* monoclinic HfO2 (P21/c), Br on O's site, charge +1, on the O site with 3 Hf at 2.04 to 2.14 Å, atom: O with 4 Hf at 2.02 to 2.27 Å, 4.4 Å from the defect: DFT-r2SCAN Bader charge of O (ground state) -1.32 e, change in the Bader charge of O (from the perfect crystal) 0.03 e
* methylated amorphous SiO2 as a model for SiOCH, with 2.8 Si–CH3 nm⁻² and 1.4 OH nm⁻², reaction O-H* + SiH3Cl → O-SiH3* + HCl, cell footprint 1.45 nm²: optB88-vdW//r²SCAN+rVV10 (remark: not checked against measurements; one patch of a glass that a learned potential made; the slab may have a lower form) reaction energy (from the separated reactants to the adsorbed products) -0.53 eV, reaction energy (from the separated reactants to the separated products) -0.25 eV, desorption energy of the gaseous product 0.28 eV
* 180° domain wall on the (010) plane of Pca2_1 ZrO2, with the tetragonal pattern reversed and the polar layers shifted by half a cell, strained across the polar axis by -1.5% along a and 0% along b: DFT-PBEsol (remark: not checked against measurements; the cell's two walls differ) wall energy 175.3 mJ/m², barrier for the whole wall to move one step (with oxygen staying in its cation tetrahedron) 285.8 mJ/m²
* substitutional Zn on the Ge site in a freestanding puckered GeS monolayer: r²SCAN+rVV10 (remark: not checked against measurements) formation energy when neutral (from hcp Zn and diamond-structure Ge) -0.64 eV
* an extra Li atom in amorphous Al2SiO5, Fermi level at mid-gap: DFT-r2SCAN (remark: not checked against measurements; a learned potential made the glass) most stable charge state 1 e
* cyclo-CH(O)CHCHCHCH_ads at the W(110) surface: r²SCAN+rVV10//rev-vdW-DF2 (remark: the same calculation in rev-vdW-DF2 missed its lab check) formation energy (against H2O(g), CH4(g) and H2(g)) 3.55 eV
* N substituting for O in a stack of monoclinic HfO2(010) sandwiched between Mo(110) electrodes with 5.6 extra O atoms/nm², in m-HfO2, 4.5 Å from the outermost atomic plane of the electrode at interface 1, coordinated by 3 Hf, 9.4×10¹³ cm⁻²: DFT-HSE06 (remark: one site in one model; not checked against measurements) formation energy at the electrode's Fermi level (against N2 molecules and O2 molecules) 3.62 eV
* splitting of chemisorbed CHCC into adsorbed CCC and a hydrogen adatom on Si-terminated TaSi2(10-12): r²SCAN+rVV10//rev-vdW-DF2 (remark: not checked against measurements; the surface itself rearranges) reaction energy (each species adsorbed separately) 0.27 eV
* Σ5 (310)[001] symmetric tilt grain boundary in fcc Cu, pulled along its normal at 0 K with the lateral lattice held, 40-site bicrystal 3.6 Å across at its narrowest with boundaries 12 Å apart: DFT-PBEsol (remark: not checked against measurements) change in the ideal tensile strength from the perfect crystal's (that being pulled the same way in its smallest cell) -25.6 %
* N2H4* on NH-precovered Rh(111), 4.0 NH nm⁻², 1.01 nm² of surface per periodic cell: RPBE//rev-vdW-DF2 (remark: the same calculation in rev-vdW-DF2 missed its lab check on clean surfaces) adsorption energy (negative if bound) -0.41 eV, change in adsorption energy from the clean surface (positive if weaker) 0.19 eV
* gaseous BrO2, name: bromine dioxide: ωB97M-V//ωB97X-D3(BJ) (remark: not checked against measurements) vertical electron affinity 2.25 eV, adiabatic electron affinity 2.53 eV, anion vertical detachment energy 2.71 eV
* V_O defect in the interface region of HfO2 on GaN(0001), 2.5 Å into amorphous HfO2 from interface 1 (Ga face, (0001), of GaN), site bonded to 3 Hf: DFT-HSE06 (remark: one site in one model; the defect moves or rebonds away from this site; a lower structure may be missing; this method missed its lab check) effective correlation energy U (charge +1) -0.90 eV
* VCl⁻ + Cl dissociation channel of electron attachment to an isolated VCl2 molecule: ωB97M-V//ωB97X-D3(BJ) (remark: not checked against measurements) thermochemical threshold energy at 0 K 3.57 eV
* InGaZnO4 (amorphous), O atom (bonded to 2 Ga and 1 Zn; 2.92 Å from the defect) at interstitial H (charge -1; as H on metal; nearest metals Zn at 1.6 Å, In at 2.0 Å, Zn at 2.5 Å, Zn at 2.5 Å and Ga at 3.0 Å): DFT-r2SCAN (remark: not checked against measurements; a learned potential made the glass; usually not the lowest form at this charge; without the cell's charged background, about 0.2 eV higher per unit of positive charge; with the core hole its sign may differ) initial-state O 1s binding-energy shift (relative to its element's mean in the defect-free film) -0.02 eV, initial-state O 1s binding-energy shift (relative to the same atom without the defect) 0.04 eV
* fragmentation of gaseous Zr(SH)2 into Zr(SH) and SH⁻ upon electron capture: ωB97M-V//ωB97X-D3(BJ) (remark: not checked against measurements; a ground state's spin is unsure) thermochemical threshold energy at 0 K 1.83 eV
* supported Pd_5 cluster on bare TiN(111), Ti-terminated, lowest-energy structure found, unreacted with the surface: r²SCAN+rVV10 (remark: this method missed its lab check; a larger cell may hold a lower, longer shape; the program warned about an electronic state; the slab's magnetism may be an artefact) binding energy per atom against isolated adatoms (positive if bound) 0.19 eV, energy to detach one atom as an isolated adatom 0.35 eV